Simulation summary

Task: estimate the WC result for RuAu₅ [Cmmm, orthorhombic].
Answer: magnetic moment 0.23 μB/atom

Task: estimate the WC result for Ca₂Ir₃As [R3̄m, rhombohedral].
Answer: density of states within about 0.2 eV of the Fermi level 0.530 states/eV per atom

Q: What does rSCAN give for Al₂BPAs₂ [P3m1, trigonal]?
A: The computed smallest direct gap is 0.611 eV.

Q: What does DFT-PBEsol give for NaCdP [P6₃/mmc, hexagonal]?
A: The volume is 22.3 Å³/atom.

Q: What does r2SCAN+rVV10 give for Ge₂Sn₂S₃Te [Amm2, orthorhombic]?
A: The lowest optical phonon at the zone centre (negative if imaginary) is -164.6 cm⁻¹.

Task: estimate the DFT-HSE06 result for SnGeO₄ [I4̄m2, tetragonal] (under biaxial strain of -2.4% in the (001) plane, other dimensions fixed).
Answer: computed smallest direct gap 4.305 eV

Q: What does PET-MAD-S 1.6+D3(BJ) (machine-learned potential) give for SrCa₂F₆ [P3̄1m, trigonal]?
A: The lowest optical phonon at the zone centre (negative if imaginary) is 53.77 cm⁻¹.

Q: What does DFT-r2SCAN give for Y₄ZnGe₃ [P4/mmm, tetragonal]?
A: The formation energy is -0.64 eV/atom.

Q: What does SG4 give for LaSn2 [P-3m1]?
A: The formation energy is -0.65 eV/atom.

Q: What does DFT-PBEsol give for BaCaSn [Pnma, orthorhombic]?
A: The computed band gap is 0.21 eV.

Q: What does Stillinger-Weber (force field) give for Hg3Zn3SeS3Te2 [Cm]?
A: The bulk modulus is 69 GPa.

Task: estimate the DD-r2SCANH result for Zn3BiI3 [Pm].
Answer: computed smallest direct gap 1.523 eV

Q: What does DFT-PBEsol give for CdGeN₂ [R3̄m, rhombohedral]?
A: The formation energy is 0.73 eV/atom.

Q: What does SevenNet-l3i5 (machine-learned potential) give for Mg₂CdN₂ [C2/m, monoclinic]?
A: The lowest optical phonon at the zone centre (negative if imaginary) is 53.91 cm⁻¹.

Q: What does DFT-HSE06 give for Nb₃Ru₂Mo₄ [P3̄m1, trigonal] (remark: doubtful: it includes the strain energy of another functional's geometry)?
A: The formation energy is 0.02 eV/atom.

Task: estimate the HSE12s result for Au2SnSb [R-3m] (+0.75% biaxial strain in the (11-20) plane).
Answer: computed band gap 0.00 eV